## monoclinic hafnium dioxide, Ta-for-Hf substitution, charge 0, spin 1/2, about C1 symmetry, nucleus: Hf with 7 O at 2.04 to 2.26 Å, 3.29 Å from the atom with the most spin
r²SCAN on HSE06 geometries results
remark: hardly checked against measurements for such a metal; the isotropic part lacks core polarization
¹⁷⁷Hf isotropic hyperfine parameter a_iso: 5.49 MHz
axial part (A∥ − A_iso)/2 of the ¹⁷⁷Hf hyperfine tensor: 0.21 MHz

## monoclinic hafnium zirconate [Pc, No. 7], missing Zr atom, polar orthorhombic phase, Hf and Zr in alternate (001) planes, charge -1, spin 1/2, about C1 symmetry, nucleus: Hf with 7 O at 2.05 to 2.32 Å, 4.18 Å from the atom with the most spin
PBEsol on HSE06 geometries results
remark: the state is in doubt; the isotropic part lacks core polarization
¹⁷⁷Hf isotropic hyperfine parameter a_iso: 2.00 MHz
axial part (A∥ − A_iso)/2 of the ¹⁷⁷Hf hyperfine tensor: 0.40 MHz

## zircon-type hafnium orthosilicate, missing O atom, charge +1, spin 1/2, about Cs symmetry, nucleus: Hf with 7 O at 2.02 to 2.26 Å, 3.74 Å from the atom with the most spin
r²SCAN on HSE06 geometries results
remark: this charge is never the stable one; the isotropic part lacks core polarization
¹⁷⁷Hf isotropic hyperfine parameter a_iso: 18.0 MHz
axial part (A∥ − A_iso)/2 of the ¹⁷⁷Hf hyperfine tensor: 3.66 MHz